Q: What does r2SCAN meta-GGA give for ZnS (No. 216) (in tension along [100], other stresses relaxed)?
A: The volume change (at 30% tensile strain) is 11.9 %.

Q: What does r2SCAN meta-GGA give for BeO (No. 186) (wurtzite structure, in tension along [2-1-10], other stresses relaxed)?
A: The volume change (at 15% tensile strain) is 7.9 %, the volume change (at 17.5% tensile strain) is 8.9 % and the volume change (at 20% tensile strain) is 9.8 %.

Q: What does r2SCAN meta-GGA give for an ordered alloy with Re substituting for 1 of 16 Mo atoms in Mo (No. 229) (neutral Mo15Re cell of symmetry Pm-3m, in tension along [100], other stresses relaxed)?
A: The volume change (at 1% tensile strain) is 0.5 %, the volume change (at 2.5% tensile strain) is 1.3 %, the volume change (at 5% tensile strain) is 2.5 %, the volume change (at 7.5% tensile strain) is 3.6 %, the volume change (at 10% tensile strain) is 4.5 % and the volume change (at 12.5% tensile strain) is 5.2 %.

Task: estimate the r2SCAN meta-GGA result for HfSi2 (No. 63) (C49 structure, axes c < a < b, in tension along [001], other stresses relaxed) (remark: past the first instability in r2SCAN).
Answer: volume change (at 12.5% tensile strain) 5.7 %, volume change (at 15% tensile strain) 7.2 %, volume change (at 17.5% tensile strain) 8.7 %, volume change (at 20% tensile strain) 10.0 %, volume change (at 22.5% tensile strain) 11.3 % and volume change (at 25% tensile strain) 12.2 %

Q: What does r2SCAN meta-GGA give for GaP (No. 216) (in shear on (111) along [1-10], other stresses relaxed)?
A: The volume change (at 21% shear strain) is -0.8 %, the volume change (at 24.5% shear strain) is -1.2 %, the volume change (at 28% shear strain) is -1.8 %, the volume change (at 31.5% shear strain) is -2.5 %, the volume change (at 35% shear strain) is -3.4 % and the volume change (at 38.5% shear strain) is -4.3 %.

Q: What does r2SCAN meta-GGA give for TiAl3 (No. 139) (D022 structure, in shear on (001) along [110], other stresses relaxed) (remark: past the first instability in r2SCAN)?
A: The volume change (at 21% shear strain) is 3.8 %, the volume change (at 22.8% shear strain) is 4.4 %, the volume change (at 24.5% shear strain) is 5.0 % and the volume change (at 28% shear strain) is 6.3 %.